Simulation summary

Compound; Theory; Remark; Change in surface stress [N/m]
⅔ H + ⅓ Cl on Si(111) at +0.5% strain; PBEsol; counted from the hydrogen-terminated face; 0.0283
slab of Ge(111) (surface site fractions ⅔ F and ⅓ As, lattice strain +3%); VASP (PBE); counted from the hydrogen-terminated face; 0.352
Br adsorbed on the Si-terminated 3C-SiC(111) surface strained by −1.4%; PBEsol; counted from the hydrogen-terminated face; -10.6